DFT results

Ir₂MgSi (Fm-3m) / vdW-DF-cx (remark: without LO-TO splitting) / top optical phonon: 385 cm-1
Sc2YAlN4 (Cm) / LDA (remark: doubtful: it includes the strain energy of another functional's geometry) / energy of formation: -2.01 eV/atom
cubic ZnSe / RPBE / calculated smallest direct gap: 1.511 eV; vs experiment: band gap = 2.8 eV (bulk)
Ni₂Co₂RuSi₁₀ (R3m), +2.4% biaxial strain in the (0001) plane / r2SCAN / density of states within about 0.4 eV of the Fermi level: 0.290 states/eV per atom
Hg6S3SeTe2 (P3m1) / PET-OMat-S (machine-learned potential) (remark: without LO-TO splitting) / top optical phonon: 250 cm-1
Hg₅S₃Se₂ (I-4m2) / PBEsol / energy of formation: -0.18 eV/atom
RbW2O6 (Fd-3m) / LDA / volume: 14.9 Å³/atom
NiFe₅Te₆ (P-3m1) / PBE / density of states within about 0.4 eV of the Fermi level: 1.036 states/eV per atom / spin polarisation near the Fermi level: -36.12 % / largest spin moment on one atom: 1.942 μB
GeSi₄C₅ (Cm) / PET-OMat-S (machine-learned potential) / energy of formation: 0.32 eV/atom
Ni₂CdBr₆, two-dimensional (2D) nanosheet / PBE+U / largest spin moment on one atom: 1.595 μB
MgZr2TiBi2 (Immm), +2% biaxial strain in the (001) plane / PBE / density of states within about 0.2 eV of the Fermi level: 0.695 states/eV per atom / energy relative to the unstrained cell: 7.281 meV/atom / mean in-plane stress, positive in tension: 2.468 GPa
rhombohedral TiCdO₃, +2% biaxial strain in the (0001) plane / LDA / energy relative to the unstrained cell: 10.09 meV/atom / mean in-plane stress, positive in tension: 6.968 GPa
HgAg₂Ge (F-43m) / revTPSS / volume: 18.5 Å³/atom
Al₂FeRu (P4/mmm), at 4 GPa / PBE / volume: 12.6 Å³/atom
CdPb₂SeTe₂ (P-3m1) / PET-OMat-S (machine-learned potential) (remark: without LO-TO splitting) / top optical phonon: 129 cm-1
ZnCd₃Se₄ (Cm), +1% biaxial strain in the (010) plane / PBEsol / mean electron mass: 0.06 m_e
Ti₃SrBa₂O₉ (Cmmm) / LAK (remark: doubtful: it includes the strain energy of another functional's geometry) / energy of formation: -3.47 eV/atom
SnTiSe₄ (P2/m) / LDA (remark: doubtful: it includes the strain energy of another functional's geometry) / energy of formation: -0.63 eV/atom
Mg₂RbAsSe (I-4m2), -1% biaxial strain in the (001) plane / PBEsol+D3 / energy relative to the unstrained cell: 1.372 meV/atom / mean in-plane stress, positive in tension: -0.724 GPa
MoW₂Nb₂ (I4/mmm), +1.5% biaxial strain in the (001) plane / LDA / volume: 16.3 Å³/atom
Co2RuSi (Fm-3m) / LDA / density of states within about 0.2 eV of the Fermi level: 1.632 states/eV per atom / largest spin moment on one atom: 1.092 μB
In3NAs2 (Imm2) / PET-OMat-S (machine-learned potential) / energy of formation: -0.05 eV/atom
TiV2RuO6 (R3) / MACE-MPA-0 (machine-learned potential) / volume: 10.7 Å³/atom
Zr₂SrBaO₆ (P4/mmm), +2.4% uniaxial strain along [001], other dimensions held / MACE-MPA-0+D3(BJ) (machine-learned potential) / energy relative to the unstrained cell: 7.786 meV/atom / uniaxial stress, positive in tension: 6.694 GPa